Simulation summary

Q: What does DFT-r2SCAN give for NiMo [Pm-3m]?
A: The density of states within about 0.2 eV of the Fermi level is 1.428 states/eV per atom and the mean Fermi velocity is 3.451 10⁵ m/s.

Task: estimate the DFT-PBEsol result for CsCl-type RuGa (at the lattice parameters of RuAl).
Answer: density of states within about 0.2 eV of the Fermi level 0.869 states/eV per atom, mean Fermi velocity 4.900 10⁵ m/s, shear modulus (Hill average) 108.9 GPa, Young's modulus (Hill average) 284.5 GPa, elastic constant C11 351.9 GPa and elastic constant C12 191.0 GPa

Task: estimate the DFT-r2SCAN result for gamma-TiAl.
Answer: density of states within about 0.2 eV of the Fermi level 0.782 states/eV per atom, mean Fermi velocity 4.138 10⁵ m/s, Drude plasma energy (mean over directions) 4.988 eV, Drude plasma energy (in the basal plane) 5.174 eV, Drude plasma energy (along c) 4.593 eV and resistivity times mean free path, ρλ (mean over directions) 9.148 10⁻¹⁶ Ω m²

Q: What does DFT-r2SCAN give for MgAg2In [Fm-3m]?
A: The density of states within about 0.2 eV of the Fermi level is 0.196 states/eV per atom and the mean Fermi velocity is 14.87 10⁵ m/s.

Q: What does DFT (LDA) give for TiNbC2 [P4/mmm]?
A: The density of states within about 0.2 eV of the Fermi level is 0.322 states/eV per atom, the mean Fermi velocity is 6.343 10⁵ m/s, the Drude plasma energy (mean over directions) is 5.899 eV, the Drude plasma energy (in the basal plane) is 5.842 eV, the Drude plasma energy (along c) is 6.013 eV and the resistivity times mean free path, ρλ (mean over directions) is 9.533 10⁻¹⁶ Ω m².

Task: estimate the WC result for PtIn2 [Fm-3m].
Answer: density of states within about 0.2 eV of the Fermi level 0.379 states/eV per atom and mean Fermi velocity 11.31 10⁵ m/s

Q: What does DFT-PBE give for hexagonal HfB$_{2}$ (P = 5 GPa)?
A: The density of states within about 0.2 eV of the Fermi level is 0.099 states/eV per atom, the Drude plasma energy (mean over directions) is 4.796 eV, the Drude plasma energy (in the basal plane) is 4.877 eV, the Drude plasma energy (along c) is 4.628 eV, the resistivity times mean free path, ρλ (mean over directions) is 21.14 10⁻¹⁶ Ω m² and the resistivity times mean free path, ρλ (in the basal plane) is 20.50 10⁻¹⁶ Ω m².

Q: What does DFT-PBE give for ZrPt$_{3}$ [P6$_{3}$/mmc] (at the lattice parameters of ZrNi$_{3}$) (remark: doubtful)?
A: The density of states within about 0.2 eV of the Fermi level is 0.096 states/eV per atom.

Task: estimate the DFT-PBE result for TaWMo$_{2}$ [Fm-3m].
Answer: density of states within about 0.2 eV of the Fermi level 0.454 states/eV per atom and mean Fermi velocity 7.372 10⁵ m/s

Q: What does PW91 give for NaCl-type ScAs (+2% (001) biaxial strain, out-of-plane dimension fixed)?
A: The density of states within about 0.2 eV of the Fermi level is 0.135 states/eV per atom.

Task: estimate the DFT-PBE result for LaMgBN [P4/nmm].
Answer: density of states within about 0.2 eV of the Fermi level 0.342 states/eV per atom

Task: estimate the DFT-PBE result for alpha-Ti [P6$_{3}$/mmc].
Answer: density of states within about 0.2 eV of the Fermi level 1.079 states/eV per atom and mean Fermi velocity 2.551 10⁵ m/s

Q: What does DFT-PBEsol give for C15 HfW$_{2}$ [Fd-3m] (+0.5% strain applied along the [111] axis)?
A: The density of states within about 0.2 eV of the Fermi level is 0.434 states/eV per atom, the Drude plasma energy (mean over directions) is 4.731 eV, the Drude plasma energy (in the basal plane) is 4.735 eV, the Drude plasma energy (along c) is 4.721 eV, the resistivity times mean free path, ρλ (mean over directions) is 14.63 10⁻¹⁶ Ω m² and the resistivity times mean free path, ρλ (in the basal plane) is 14.61 10⁻¹⁶ Ω m².

Task: estimate the DFT-PBE result for TaMo$_{5}$Pt$_{2}$ [P-4m2].
Answer: density of states within about 0.2 eV of the Fermi level 1.074 states/eV per atom

Task: estimate the DFT (LDA) result for NbAs [P-6m2].
Answer: density of states within about 0.2 eV of the Fermi level 0.205 states/eV per atom, mean Fermi velocity 3.342 10⁵ m/s, shear modulus (Hill average) 110.3 GPa, Young's modulus (Hill average) 275.6 GPa, elastic constant C11 253.8 GPa and elastic constant C12 106.2 GPa

Task: estimate the DFT-r2SCAN result for In [I4/mmm] (sheared by +4.5% between the [001] and [100] axes).
Answer: density of states within about 0.2 eV of the Fermi level 0.420 states/eV per atom, mean Fermi velocity 15.56 10⁵ m/s, energy relative to the unstrained cell 1.224 meV/atom and shear stress 0.357 GPa